Computed values

MgO6PbSi2 in C2/c, No. 15 was studied in r2SCAN, where its O 2p orbital occupancy per atom equals 5.2 and its barycentre of the filled part of the O 2p band referenced to the valence band edge Ev equals -3.17 eV. Ag3As (trisilver arsenide) in Pm-3m, No. 221 was studied in r2SCAN, where its Bader volume averaged over Ag sites equals 16.9 Å³ and its Bader volume averaged over As sites equals 19.7 Å³. Within r2SCAN, CaNi2Sr in Amm2, No. 38 is found to have a Ni 3d orbital occupancy per atom of 9.1 and a mean energy of the filled nickel 3d states measured from the Fermi level of -1.60 eV. Within r2SCAN, LaAg7Ga5 in Imm2 is found to have an intraband plasma frequency of 3.99 eV, a Fermi-surface rms average of vF of 6.02 ×10⁵ m/s, a figure of merit ρ0λ of 20.7 ×10⁻¹⁶ Ω m², a lowest free-carrier plasma energy of 3.73 eV, a highest plasma frequency ωp in any direction of 4.39 eV and a product of bulk resistivity and mean free path (ρ0λ) along the optimal axis of 18.3 ×10⁻¹⁶ Ω m². Within r²SCAN shifted to the HSE06 gap, CdO12Rb4U3 in Im-3m, No. 229 is found to have an absorption threshold for vertical transitions at α = 10 μm⁻¹ of 4.37 eV, an α_direct at λ = 589 nm of 0.00 per μm and an ideal solar cell efficiency for a 0.5 μm thick absorber with direct absorption only of 0.0 %. Bi2K3S6Tm in C2/m, No. 12 was studied in r²SCAN+rVV10, where its electron density-of-states effective mass equals 1.1 m_e, its effective density of states in the conduction band at 300 K equals 3.1e+19 per cm³, its spacing of the two lowest CBs equals 1.00 eV, its hole effective mass equals 0.97 m_e, its effective hole mass for density of states calculations equals 6.6 m_e and its valence-band effective DOS at 300 K equals 4.3e+20 per cm³. HfO8P2Sr in P-3, No. 147 was studied in r²SCAN shifted to the HSE06 gap, where its no(589 nm) equals 1.68 and its refractive index at 589 nm for light polarized along c equals 1.72. C4H4CdN6S4 in C2/c, No. 15 was studied in r²SCAN+rVV10, where its conduction-band effective mass at 28° from the normal to the (001) plane equals 1.5 m_e, its conduction-band effective mass at 3° from [10−1] equals 2.2 m_e and its electron effective mass along b equals 4.8 m_e. CrGe2LiO6 in C2/c, No. 15 was studied in r²SCAN+U, where its average chromium spin moment with its induced spin polarisation included equals 3 Bohr magnetons. Within r²SCAN+rVV10, KHC4O4F2 in Pbcm, No. 57 is found to have a convex hull distance ΔE_hull of 270 meV per atom, a cohesive energy of 5.18 eV/atom and a ρ of 2.26 g cm⁻³. Within r2SCAN, Sr3NbO6 in P21/c is found to have a bulk modulus K of 105 GPa. Ca3Cu2Al7 in R-3m was studied in r2SCAN, where its interband imaginary permittivity ε″ at 3 eV equals 13 and its interband imaginary permittivity ε″ at 5 eV equals 4.9. Within r²SCAN shifted to the HSE06 gap, AgFHO in P212121, No. 19 is found to have a RI (long-wavelength limit) of 2.72, an ε_inf of 7.40, a RI at 589 nm of 3.54, a long-wavelength birefringence of 0.529, a refractive-index anisotropy at 589 nm of 0.435 and an absorption threshold for vertical transitions at α = 1 μm⁻¹ of 1.80 eV. CSi2Y6 in P21/c, No. 14 was studied in r2SCAN, where its on-site magnetic moment m_C equals -0.05 Bohr magnetons. EuK3O8V2 in P21/m, No. 11 was studied in r2SCAN, where its opposite-spin valence band edge below the VBM equals 0.23 eV and its energy of the other spin channel's band edge above the conduction band minimum equals 3.24 eV. ClNbO8Pb2Se2 in P21, No. 4 was studied in r2SCAN, where its energy separation ΔE to the next valence band equals 0.00 eV. Sc3Pd2Ga in P4/mmm was studied in r2SCAN, where its intraband plasma frequency equals 4.94 eV, its Fermi-surface rms average of vF equals 5.26 ×10⁵ m/s, its figure of merit ρ0λ equals 11.4 ×10⁻¹⁶ Ω m², its lowest free-carrier plasma energy equals 4.03 eV, its highest plasma frequency ωp in any direction equals 5.34 eV and its product of bulk resistivity and mean free path (ρ0λ) along the optimal axis equals 10.0 ×10⁻¹⁶ Ω m². Within r2SCAN, Na3Ca(BO3)2 in P-3m1 is found to have a total magnetic moment per atom of 0.08 μB per atom. GaNbO4 (gallium orthoniobate) in I-4, No. 82 was studied in r²SCAN+rVV10, where its electron eff. mass (ab plane) equals 1.3 m_e and its electron effective mass along [001] equals 1.1 m_e. Ga2Sn in I4/mmm, No. 139 was studied in r2SCAN, where its Sn 5p orbital occupancy per atom equals 2.2 and its mean energy of the filled tin 5p states measured from the Fermi level equals -3.59 eV. La7Nb4O28Y5 in Pm, No. 6 was studied in r2SCAN, where its cell volume per atom equals 14.3 A^3/atom. Ge5Ru3Y2 in Ibam, No. 72 was studied in r2SCAN, where its stiffness matrix element C11 equals 267 GPa, its stiffness matrix element C12 equals 98.9 GPa, its stiffness matrix element C13 equals 79.2 GPa, its stiffness matrix element C22 equals 268 GPa, its stiffness matrix element C23 equals 101 GPa and its stiffness matrix element C33 equals 237 GPa. LaNi4Zn in Cmmm, No. 65 was studied in r2SCAN, where its N(EF) equals 0.64 per eV per atom. Within r2SCAN, Ti5InSb2 in I4/mcm is found to have a cell volume per atom of 18.6 A^3/atom.